## PbAl2HfO6 (P4/mmm)
MACE-MPA-0+D3(BJ) (machine-learned potential) results
bulk modulus: 178 GPa

## ZrSiSe (P4/nmm)
DFT-PBEsol results
bulk modulus: 122 GPa
lab value: bulk modulus 80 GPa (tetragonal P4/nmm, 298 K, Birch-Murnaghan fit, B0' = 16, high-pressure synchrotron XRD)

## rhodochrosite (MnCO3) (R-3c)
CHGNet 0.3.0 (machine-learned potential) results
bulk modulus: 67 GPa
lab value: bulk modulus 114 GPa (rhodochrosite)

## CdZnCl4 (C2/m)
PBE+D3(BJ) results
bulk modulus: 22 GPa

## WPtSi (Pnma, no. 62)
PET-OMat-S (machine-learned potential) results
bulk modulus: 230 GPa

## HfWN2 (P-6m2, no. 187)
SevenNet-0 (machine-learned potential) results
bulk modulus: 286 GPa

## Pd3Ni3Cd2N2 (P4mm)
MACE-MPA-0 (machine-learned potential) results
remark: doubtful: it relaxed to a cell whose proportions differ from the given one's by over 8%
bulk modulus: 146 GPa

## Cu4InGa3O8 (C2/m, no. 12)
MACE-MPA-0 (machine-learned potential) results
bulk modulus: 127 GPa

## 2H-stannic sulfide (P-3m1, no. 164)
PBE+D3(BJ) results
bulk modulus: 36 GPa
lab value: bulk modulus 27.9 GPa

## CuAu-type InGaP2
PET-MAD-S 1.6+D3(BJ) (machine-learned potential) results
bulk modulus: 74 GPa

## h-boron nitride (P63/mmc, no. 194), initial symmetry P63/mmc
DFT (LDA) results
bulk modulus: 143 GPa
lab value: bulk modulus 36.5 GPa (hexagonal)

## Na2SnMoO6 (R-3, no. 148)
DFT-PBE results
bulk modulus: 127 GPa

## La3Al (Pm-3m, no. 221)
DFT (LDA) results
bulk modulus: 45 GPa

## BaSrRu2O6 (Imm2)
SevenNet-0 (machine-learned potential) results
bulk modulus: 143 GPa

## SiGe (P63/mmc, no. 194)
MACE-MPA-0 (machine-learned potential) results
bulk modulus: 77 GPa

## Ti2Pt2GeSi (P-4m2, no. 115)
PW91 results
bulk modulus: 168 GPa